Task: estimate the PBEsol result for tetragonal tungsten germanide WGe₂ in I4/mmm (uniaxially strained by -0.5% along [110]).
Answer: density of states within about 0.2 eV of the Fermi level 0.288 states/eV per atom, mean Fermi velocity 4.628 10⁵ m/s, energy relative to the unstrained cell 0.483 meV/atom and uniaxial stress, positive in tension -2.026 GPa

Task: estimate the WC result for cubic ScPdAgZn intermetallic in F-43m.
Answer: volume 16.2 Å³/atom

Task: estimate the PBEsol result for triclinic zinc cadmium mercury oxide Zn₂Cd₃HgO₆ in P1.
Answer: calculated band gap 0.00 eV

Task: estimate the rVV10 result for monoclinic Zr₂Hf₂Se₅Te₃ in Pm.
Answer: volume 28.2 Å³/atom

Task: estimate the HISS result for orthorhombic ZnCdCa₂Te₂Se₂ in Pmm2.
Answer: calculated band gap 2.26 eV

Task: estimate the PBEsol result for GeSbF5 in C2/c (remark: doubtful).
Answer: hole mass (harmonic mean over directions) 0.630 m_e

Task: estimate the PBEsol result for tetragonal AlB₂N₃ in I-4m2 (under 3 GPa pressure).
Answer: volume 7.2 Å³/atom

Task: estimate the PBEsol result for BaSrAl2Ga2O8 in P-3 (+0.5% biaxial strain in the (0001) plane).
Answer: lowest optical phonon at the zone centre (negative if imaginary) 48.35 cm⁻¹, mean electronic relative permittivity 3.322, long-wavelength refractive index (mean over directions) 1.823 and birefringence (extraordinary less ordinary index) -0.054

Task: estimate the mBEEF result for rhombohedral Al₂Ga₃P₂Sb₃ in R3m ([11-20]–[1-100] shear strain: +6.75%) (remark: doubtful: the gap is so narrow that the bands may be crossed or inverted).
Answer: calculated smallest direct gap 0.228 eV

Task: estimate the optB86b-vdW result for tetragonal zirconium tantalum molybdenum germanide ZrTaMo₂Ge₂ in P4mm (remark: doubtful: it includes the strain energy of another functional's geometry).
Answer: formation energy -0.35 eV/atom

Task: estimate the AM05 result for ZnNiSb2 in P-3m1 (on the lattice of AuNiSb2).
Answer: density of states within about 0.2 eV of the Fermi level 0.407 states/eV per atom and mean Fermi velocity 6.455 10⁵ m/s

Task: estimate the PBEsol result for orthorhombic ordered AuTe₀.₅Se₀.₅ in Cmc2₁.
Answer: volume 24.7 Å³/atom

Task: estimate the SOGGA11 result for rhombohedral Al₃Ga₄As₃Sb₄ in R3m.
Answer: lowest optical phonon at the zone centre (negative if imaginary) -60.93 cm⁻¹

Q: What does Stillinger-Weber (force field) give for orthorhombic Zn₇S₆Te in Imm2?
A: The shear modulus (Hill average) is 28.98 GPa, the Young's modulus (Hill average) is 78.22 GPa, the highest zone-centre vibration of the computed cell is 460.4 cm⁻¹, the Poisson's ratio (Hill average) is 0.350, the longitudinal speed of sound in a polycrystal is 5.365 km/s and the transverse speed of sound in a polycrystal is 2.579 km/s.

Q: What does PBEsol give for rhombohedral sodium platinum selenide NaPt₂Se₃ in R-3m?
A: The volume is 22.7 Å³/atom.

Q: What does HSE06 give for orthorhombic PNS in I2₁2₁2₁?
A: The calculated smallest direct gap is 3.863 eV.